First-principles data

Calculations on a bilayer of α-In2Se3-type Al2Te3 (fourfold side down) sliding from AbBcA BaAcB to AbBcA CbBaC stacking (sites labeled bottom to top, uppercase for anions and lowercase for cations) with optB86b-vdW (remark: not checked against measurements) yield a cell parameter a (kept at the isolated-layer value) of 4.090 Å.
With DD-PBE0 on HSE06 geometries, we obtain for the Nb_Zr-Y_Zr complex in monoclinic O2Zr (P2_1/c, #14) (charge +1, spin 1/2, about C1 symmetry, nucleus: Y with 7 O at 2.18 to 2.36 Å, part of the defect, 2.36 Å from the atom with the most spin) (remark: the isotropic part lacks core polarization) a ⁸⁹Y Fermi contact coupling a_iso of 3.17 MHz and a ⁸⁹Y uniaxial hyperfine constant (A∥ − a_iso)/2 of 0.12 MHz.
Calculations on an O atom (bonded to 3 Ga at 1.81 to 1.97 Å) (the higher in coupling of 2 such) in amorphous-phase Ga2O3 (defect-free, melt-quenched sample 7) with DFT-r2SCAN (remark: such values missed their lab check; a learned potential made the glass) yield a ¹⁷O C_Q of 4.63 MHz and an asymmetry ηQ of the quadrupole coupling tensor of 0.51.
Calculations on interstitial hydrogen in amorphous indium gallium tin oxide (In:Ga:Sn = 4:1:1) (155-atom model no. 5, EF = E_CBM, chemical potential from ½H2) with DD-PBE0 (remark: a learned potential made the glass; the activation energy is too high, to judge by measurements on In-Ga-Zn oxides) yield an E_form,min + E_mig (long-range), charge +1 of 0.12 eV.
With PW6B95-D3(BJ)//ωB97X-D3(BJ), we obtain for the gas-phase protolysis ScCl3 + PH3 → Sc(PH2)Cl2 + HCl (remark: the same calculation in ωB97M-V missed its lab check on transition metals' reaction enthalpies) a reaction enthalpy ΔHr (298 K) of 156.1 kJ mol⁻¹.
Calculations on the reaction H(surface) + HF(g) → F(surface) + H2(g) on (2×1) Ge(100) with H on every dimer atom, one each, after 1.6 nm⁻² of the H is displaced by F (1.28 nm² slab cell) with rev-vdW-DF2//r2SCAN+rVV10 (remark: r2SCAN+rVV10 missed its lab check on metals) yield an average reaction energy from zero to this coverage of -0.39 eV and an incremental reaction energy, averaged from 0.8 per nm² up to this coverage of -0.40 eV.
Calculations on Ru(dmpd)2 adsorbed on Ru(10-15) precovered with 5.9 NH per nm² (1.69 nm² cell, dmpd: 2,4-dimethylpentadienyl) with rev-vdW-DF2 (remark: the layer rearranges into a higher form than its reference, and a lower one may exist; the search may have missed a lower arrangement of the layer) yield a shortest bond from adsorbate Ru to surface Ru of 2.65 Å, a minimum adsorbate–surface C–Ru distance of 2.15 Å, a minimum adsorbate–surface H–Ru distance of 1.94 Å, a longest Ru–C bond in the adsorbed species of 2.38 Å and a r_max(C–C), adsorbate-internal bonds of 1.53 Å.
With LAK on r2SCAN geometries, we obtain for an O atom (bonded to 3 In; 3.39 Å from the defect) at interstitial H (charge -1; as a hydroxyl; nearest metals In at 2.6 Å, In at 2.6 Å, In at 2.7 Å, Ga at 3.1 Å and In at 3.1 Å) in non-crystalline In–Ga–Zn oxide with [In]:[Ga]:[Zn] = 4:1:1 (remark: such values missed their lab check; a learned potential made the glass; metals trap two of the electrons, and in HSE06 such forms are almost never as stable as charge +1; includes a lasting rearrangement of the glass) a ¹⁷O C_Q of 4.58 MHz.
With DFT-HSE06, we obtain for a Ge vacancy near the interface of pseudomorphic Si on Si0.75Ge0.25(001) (2.1 Å into the Si0.75Ge0.25 from interface 1, at a site bonded to 4 Si, Fermi level at the VBM of Si0.75Ge0.25, against Ge) (remark: one site in one model; not checked against measurements) a defect formation energy E_f for q = +2 of 4.41 eV, a defect formation energy E_f for q = +1 of 4.26 eV and a defect formation energy E_f for q = -2 of 5.39 eV.
Calculations on a Ta atom (in C8H23N4Ta; bonded to 4 N, and to O of the surface) of the adsorbed product of the step O-Ta(NMe2)4* + H → O-Ta(NMe2)3(NMeCH2)* + H2 (earlier: Ta(NMe2)5 binds at O-H and loses NMe2 as HNMe2) on hydroxylated α-cristobalite SiO2(101) (single silanols, 4.9 OH/nm²) (adsorbed at a surface density of 0.61 × 10¹⁴ per cm²) with PBEsol ΔSCF on r2SCAN+rVV10 geometries (remark: its lab check passed, but had no case like this; its calibration, in a metal, may not carry over; the product may have lower forms; less sure for a transition metal in a compound) yield a Ta 4f7/2 core ionization energy (relative to the vacuum level of the surface with no adsorbate, calibrated using one experimental peak) of 29.38 eV.
Calculations on B on Ga's site next to a vacancy of Ga in wurtzite GaN (P63mc) (charge -1, C1 symmetry, local vibrational mode: the highest of 6 found about its light atoms) with DFT-r2SCAN yield a Δω_harm (¹¹B→¹⁰B at defect B) of 21.1 cm^-1 and a ν_harm(¹⁵N) − ν_harm(¹⁴N) for substitution of one N at a distance of 1.59 Å from the defect B of -4.6 cm^-1.
Calculations on the Si_La-O_i complex in hexagonal La2O3 (charge state -1, at the O site coordinated by 4 La at 2.37–2.45 Å) with DFT-r2SCAN (remark: such values missed their lab check, which had only other elements) yield an initial-state La 3d BE shift vs. pristine bulk (one atom at 3.0 Å from the defect center, lower-valued of 2 distinct environments there) of -0.16 eV, an initial-state La 3d core-level binding energy shift relative to the pristine crystal for an atom 3.0 Å from the defect center (higher value of 2 inequivalent site types at that distance) of -0.09 eV, an initial-state La 3d core-level shift ΔEB with respect to the perfect crystal for the atom at 3.1 Å from the defect centre of -0.05 eV, an initial-state La 3d core-level shift ΔEB with respect to the perfect crystal for the atom at 4.4 Å from the defect centre of -0.04 eV, an initial-state La 3d core-level shift ΔEB with respect to the perfect crystal for the atom at 4.6 Å from the defect centre of 0.24 eV and an initial-state La 3d core-level shift ΔEB with respect to the perfect crystal for the atom at 4.7 Å from the defect centre of 0.21 eV.
With transition-state theory on rev-vdW-DF2//r2SCAN+rVV10, we obtain for the reaction N-H* + SiMe2Cl2 → N-SiMe2Cl* + HCl (first ligand exchange) on β-Si3N4(0001) functionalized with 6.0 NH2 and 6.0 NH per square nanometer (A_cell = 1.50 nm²) (remark: r2SCAN+rVV10 missed its lab check on barriers) a log10(k/s⁻¹) from the adsorbed state at 300 °C of 5.3 and a log10(k/s⁻¹) from the adsorbed state at 400 °C of 6.2.
Calculations on the band of the antisymmetric C-H stretch of CH3 bonded to Al (2 modes per cell) at the reacting site after the step AlMe2* → AlMe* + Me* (earlier: AlMe3 monomer dissociates at its bond to Me) on amorphous InGaZnO4 with no adsorbates (1.2 nm² per periodic cell) with r2SCAN+rVV10 (remark: such values missed their lab check in r2SCAN+rVV10; one small patch, and a learned potential made the glass; the product may have lower forms) yield an intensity-weighted average harmonic wavenumber of 3088 cm^-1, a Morse estimate of the anharmonic vibrational wave number of 2961 cm^-1 and a vibrational wavenumber in the harmonic approximation with hydrogen exchanged for deuterium of 2282 cm^-1.
With DFT-r2SCAN, we obtain for an O atom (bonded to 1 Ga and 3 Zn; 2.85 Å from the defect) at interstitial H (charge +1; as a hydroxyl; nearest metals Ga at 2.2 Å, Ga at 2.4 Å, Zn at 2.5 Å, Zn at 2.7 Å and Zn at 2.9 Å) in a-GaZnO (Ga:Zn = 1:2) (remark: not checked against measurements; a learned potential made the glass; without the cell's charged background, about 0.2 eV higher per unit of positive charge; with the core hole its sign may differ) an initial-state O 1s core-level shift (CLS) from the mean O binding energy in the defect-free film of 0.64 eV and an initial-state chemical shift of the O 1s XPS binding energy from the same atom's defect-free value of 0.20 eV.
Calculations on B at the Σ17 (410)[001] symmetric tilt grain boundary in fcc Cu (interstitial occupancy, solute areal density of 3.79×10¹⁴ cm⁻²) with r2SCAN + Landauer transport (remark: this method missed its lab check on pure metals' clean boundaries; may not be converged) yield a ΔRA relative to the clean boundary of 0.179 fΩ m², a RA of 0.308 fΩ m², a mean electron reflection probability of 25.9 % and a Landauer conductance per unit area of 0.8414 ×10¹⁵ S/m².